* ScCu<sub>4</sub>Ga (#216): PBEsol (remark: without LO-TO splitting) highest Γ-point phonon frequency 350 cm⁻¹
* AgMg<sub>3</sub>Zn<sub>2</sub> (#38): HSE06 (remark: without LO-TO splitting) highest Γ-point phonon frequency 280 cm⁻¹
* Pb2SeTe (R-3m): PET-OMAD-S (machine-learned potential) (remark: without LO-TO splitting) highest Γ-point phonon frequency 117 cm⁻¹
* YSbO<sub>3</sub> (#160): PBEsol (remark: without LO-TO splitting) highest Γ-point phonon frequency 663 cm⁻¹
* SrCa<sub>3</sub>Cu<sub>2</sub> (#99): PBEsol (remark: without LO-TO splitting) highest Γ-point phonon frequency 184 cm⁻¹
* LiCdPO<sub>4</sub> (#82): MACE-MPA-0+D3(BJ) (machine-learned potential) (remark: without LO-TO splitting) highest Γ-point phonon frequency 966 cm⁻¹
* TiMo2Nb3C3 (R3): PBEsol (remark: without LO-TO splitting) highest Γ-point phonon frequency 673 cm⁻¹
* Cd<sub>5</sub>SSe<sub>3</sub>Te (#160): SevenNet-l3i5 (machine-learned potential) (remark: without LO-TO splitting) highest Γ-point phonon frequency 259 cm⁻¹
* Zr<sub>3</sub>Ag<sub>2</sub>PdAl<sub>3</sub> (#189): PBEsol (remark: without LO-TO splitting) highest Γ-point phonon frequency 336 cm⁻¹
* CoAlSi (#11): HSE06 (remark: without LO-TO splitting) highest Γ-point phonon frequency 463 cm⁻¹
* Ir<sub>4</sub>NiSi<sub>2</sub> (#166), +4.5% biaxial (0001) strain at constant perpendicular cell length: PBEsol (remark: without LO-TO splitting) highest Γ-point phonon frequency 352 cm⁻¹
* PbGe<sub>4</sub>SeTe<sub>4</sub> (#139): PBEsol (remark: without LO-TO splitting) highest Γ-point phonon frequency 139 cm⁻¹
* Y<sub>2</sub>Ir<sub>2</sub>In (#71), biaxially strained by +3% in the (100) plane: r2SCAN (remark: without LO-TO splitting) highest Γ-point phonon frequency 183 cm⁻¹
* Fe<sub>7</sub>Pt (#229), using the Fe<sub>7</sub>Ni cell parameters: r2SCAN (remark: without LO-TO splitting) highest Γ-point phonon frequency 351 cm⁻¹
* RbKMgH4 (I4mm): PBEsol (remark: without LO-TO splitting) highest Γ-point phonon frequency 1120 cm⁻¹
* MgTiPtCu (#216): PET-OMat-S (machine-learned potential) (remark: without LO-TO splitting) highest Γ-point phonon frequency 295 cm⁻¹